Calculated properties

R3m Sb2TeSe2(0001) on I4/mmm CsAuCl3(112); r2SCAN+rVV10 with HSE06 band edges (remark: this method missed its lab check); conduction-band edge of Sb2TeSe2 above that of CsAuCl3 0.11 eV
rhombohedral barium metatitanate, point defect Cl_O, in the growth that favours it most; r2SCAN with HSE06 band edges (remark: further charges may be stable); E_f(q = +1, E_F = E_VBM) -1.24 eV
NiIr (space group Pnma); r²SCAN; Ir NQCC (absolute value) 53.0 MHz; highest pure quadrupole resonance frequency of iridium 28.1 MHz
C13H22SSi2 (space group P-1); r2SCAN+rVV10 shifted to the HSE06 gap; Abbe number V_d 7.1